Calculated properties

The (11-20) face of WC-type VN (slab thickness = 8.1 Å) was studied in SevenNet-l3i5 (machine-learned potential), where its surface energy γ equals 3.04 J/m^2.

Within DFT-PBE, the (110) face of B2 MgRh (slab thickness = 10.9 Å) (remark: doubtful: it includes the strain energy of another functional's geometry) is found to have a surface energy γ of 1.50 J/m^2.

Within DFT (LDA), the (11-20) face of wurtzite AlN (P63mc, no. 186) (slab thickness = 7.8 Å) (remark: doubtful: it includes the strain energy of another functional's geometry) is found to have a surface energy γ of 2.54 J/m^2.

Within MEAM (force field), the (001) face of Co (Fm-3m, no. 225) (slab thickness = 5.2 Å) is found to have a surface energy γ of 2.34 J/m^2. In the lab, Co (Fm-3m) shows a mean surface energy of 1.95 J/m² (solid at melting point).

Within PBE+D3, the (001) surface of ZnSn2O5 (Cmcm) (15.6 Å film) (remark: doubtful: it includes the strain energy of another functional's geometry) is found to have a surface energy γ of 1.80 J/m^2.

Within DFT-PBE, the (110) face of B3 MgO (slab thickness = 6.4 Å) (remark: doubtful: it includes the strain energy of another functional's geometry) is found to have a surface energy γ of 1.37 J/m^2. Experiment gives MgO (phase not stated) a surface energy of 1.2 J/m² (single crystal, 77 K, approximate mean effective surface energy to initiate cleavage, pre-cracked and tested at -196 C, double-cantilever beam cleavage).

The (11-20) face of Nb2SC MAX phase (P63/mmc, no. 194) (slab thickness = 6.5 Å) was studied in DFT (r2SCAN) (remark: doubtful: it includes the strain energy of another functional's geometry), where its surface energy γ equals 2.04 J/m^2.

The (11-20) face of L11 PtPd (R-3m, no. 166) (slab thickness = 8.4 Å) was studied in EAM (force field), where its surface energy γ equals 2.20 J/m^2.

Within DFT-PBE, the (111) face of fluorite-type CoSi2 (slab thickness = 12.3 Å) (remark: doubtful: it includes the strain energy of another functional's geometry) is found to have a surface energy γ of 1.50 J/m^2.

Within MACE-MPA-0 (machine-learned potential), the (100) face of MgNiF4 (Cmmm, no. 65) (slab thickness = 9.9 Å) is found to have a surface energy γ of 0.79 J/m^2.

Within MACE-MPA-0 (machine-learned potential), the (001) face of InGaBi2 (P-4m2, no. 115) (slab thickness = 14.3 Å) is found to have a surface energy γ of 0.14 J/m^2.

Within MEAM (force field), the (110) face of CoFe (Pm-3m, no. 221) (slab thickness = 11.7 Å) is found to have a surface energy γ of 2.47 J/m^2.

The (11-20) surface of ScGaN2 (P3m1) (8.4 Å film) was studied in PET-OMAD-S (machine-learned potential), where its surface energy γ equals 1.42 J/m^2.

Within DFT-PBEsol, the (100) face of W2Ga5 (P4/mbm, no. 127) (slab thickness = 13.6 Å) is found to have a surface energy γ of 1.75 J/m^2.

The (010) face of GeSi2N4 (P21/m, no. 11) (slab thickness = 4.4 Å) was studied in DFT-PBE (remark: doubtful: it includes the strain energy of another functional's geometry), where its surface energy γ equals 2.52 J/m^2.

The (001) face of wolframite-type ScTaO4 (P2/c, no. 13) (slab thickness = 10.1 Å) was studied in WC (remark: doubtful: it includes the strain energy of another functional's geometry), where its surface energy γ equals 1.44 J/m^2.

Within DFT-PBEsol, the (110) face of L21 MnCo2Si (slab thickness = 3.9 Å) is found to have a surface energy γ of 2.49 J/m^2.

The (100) surface of Sr2TiSnO6 (I4/m) (8.4 Å film) was studied in rigid-ion Morse (force field) (remark: doubtful), where its surface energy γ equals 1.65 J/m^2.

The (001) face of SnSe2 (Fd-3m, no. 227) (slab thickness = 11.1 Å) was studied in DFT-PBE, where its surface energy γ equals 0.21 J/m^2.

The (10-10) face of WMoN2 (P-3m1, no. 164) (slab thickness = 9.8 Å) was studied in DFT (LDA) (remark: doubtful: it includes the strain energy of another functional's geometry), where its surface energy γ equals 2.55 J/m^2.

Within DFT (LDA), the (11-20) face of omega-phase Ti (slab thickness = 6.9 Å) (remark: doubtful: it includes the strain energy of another functional's geometry) is found to have a surface energy γ of 2.36 J/m^2. As measured, Ti (phase not stated) has a mean surface energy of 1.7 J/m² (high temperature, printed temperature unit doubtful).

The (110) face of zincblende InP (F-43m, no. 216) (slab thickness = 12.5 Å) was studied in DFT (LDA) (remark: doubtful: it includes the strain energy of another functional's geometry), where its surface energy γ equals 0.82 J/m^2. As measured, the (110) surface of InP (F-43m) has a surface energy of 0.86 J/m² (single crystal, (110) face, indentation bend fracture).

Within DFT-PBE, the (11-20) face of Pb2STe (P3m1, no. 156) (slab thickness = 6.5 Å) (remark: doubtful: it includes the strain energy of another functional's geometry) is found to have a surface energy γ of 0.39 J/m^2.

The (001) face of CaZnF4 (I41/a, no. 88) (slab thickness = 8.2 Å) was studied in DFT-PBEsol, where its surface energy γ equals 0.48 J/m^2.